Within optB88-vdW//rev-vdW-DF2, the CH<sub>2</sub>NC* + O* → CHNC* + OH* step on the (0001) surface of Co (remark: the same calculation in rev-vdW-DF2 missed its lab check) is found to have an activation barrier from the separately adsorbed reactants of 1.39 eV.
Within HSE06, the Nb-on-Mo substitutional defect in suspended monolayer 2H-MoS<sub>2</sub> subjected to 4% equibiaxial tension (remark: a lower bound, as the guest's own compounds aren't counted; not checked against measurements) is found to have a formation energy when neutral (Mo-rich, with Nb from bcc Nb) of -0.97 eV and a formation energy when neutral (S-rich, with Nb from bcc Nb) of -3.74 eV.